{"compound": "LaHI2", "space_group": "P63/mmc, hexagonal", "method": "SCAN+rVV10", "orientationally averaged effective hole mass (harmonic average) [m0]": 3.885}
{"compound": "BiNa7O6", "space_group": "R3, rhombohedral", "method": "r²SCAN", "remark": "doubtful", "orientationally averaged effective hole mass (harmonic average) [m0]": 8.984}
{"compound": "AgScS2", "space_group": "P-421m, tetragonal", "method": "GGA-PBEsol", "orientationally averaged effective hole mass (harmonic average) [m0]": 0.515, "shear modulus (VRH average) [GPa]": 37.43, "VRH-averaged elastic modulus E [GPa]": 97.19, "single-crystal elastic constant C11 [GPa]": 125.1, "single-crystal elastic constant C12 [GPa]": 54.67, "single-crystal elastic constant C13 [GPa]": 63.54}
{"compound": "ZnAg2Cl4", "space_group": "I-42m, tetragonal", "method": "EV93", "orientationally averaged effective hole mass (harmonic average) [m0]": 1.435}
{"compound": "Bi2RbCsF8", "space_group": "C2, monoclinic", "method": "r²SCAN", "remark": "doubtful", "orientationally averaged effective hole mass (harmonic average) [m0]": 2.275}
{"compound": "Cd3BeSTe3", "space_group": "P3m1, trigonal", "method": "GGA-PBEsol", "orientationally averaged effective hole mass (harmonic average) [m0]": 0.200}
{"compound": "Ba2BN2Cl", "space_group": "R-3m, rhombohedral", "method": "r²SCAN", "remark": "doubtful", "orientationally averaged effective hole mass (harmonic average) [m0]": 2.635}
{"compound": "Tl2Li3Br5", "space_group": "C2/m, monoclinic", "method": "HSE", "orientationally averaged effective hole mass (harmonic average) [m0]": 0.656}